Simulation summary

## tetragonal Sn4ZnAg3Ca2 (P-4m2)
r²SCAN results
reflectance (450 nm): 55 %
reflectance (550 nm): 49 %
reflectance (633 nm): 50 %
reflectance (650 nm): 52 %

## tetragonal PtRh4La2As3 (P-4m2)
r²SCAN results
reflectance (450 nm): 44 %
reflectance (550 nm): 50 %
reflectance (633 nm): 53 %
reflectance (650 nm): 52 %

## tetragonal In2RhNiLa (P4/nmm)
r²SCAN results
reflectance (450 nm): 48 %
reflectance (550 nm): 57 %
reflectance (633 nm): 57 %
reflectance (650 nm): 57 %

## tetragonal CaSbTe2 (P4/mmm)
r²SCAN+rVV10 results
reflectance (450 nm): 45 %
reflectance (550 nm): 57 %
reflectance (633 nm): 60 %
reflectance (650 nm): 59 %

## Ti4Co5Ni (P4/mmm)
r²SCAN results
reflectance (450 nm): 56 %
reflectance (550 nm): 52 %
reflectance (633 nm): 51 %
reflectance (650 nm): 51 %

## orthorhombic SnGa2Ca2 (Cmmm)
r²SCAN results
reflectance (450 nm): 57 %
reflectance (550 nm): 57 %
reflectance (633 nm): 60 %
reflectance (650 nm): 61 %

## tetragonal Ru3Ta (I4/mmm)
r²SCAN results
reflectance (450 nm): 62 %
reflectance (550 nm): 63 %
reflectance (633 nm): 63 %
reflectance (650 nm): 64 %

## Hf4NbN5 (I4/m)
r²SCAN results
reflectance (450 nm): 75 %
reflectance (550 nm): 83 %
reflectance (633 nm): 84 %
reflectance (650 nm): 85 %